DFT results

Calculations on the etch step (*Si)(*SiH)2Si• + Cl2(g) → (*Si)(*SiH)2SiCl + Cl(g) (the dangling bond taking Cl from Cl2) on hydrogen-terminated silicon (110) with one Si-H bond per top-layer atom (1.25 nm² cell) with r2SCAN+rVV10 (remark: without the halogen atom's spin-orbit coupling) yield a ZPE(adsorbed reactant state) − ZPE(separated reactants) of 0.01 eV.